{"formula": "zinc gallium oxide spinel", "case": "under uniaxial strain of +1.2% in the [111] direction", "xc": "PBEsol", "volume per atom [A^3/atom]": 10}
{"formula": "octalithium stannate", "sg": "No. 148", "xc": "PBE", "remark": "doubtful", "hole eff. mass (directional harmonic avg.) [m_e]": 1.306}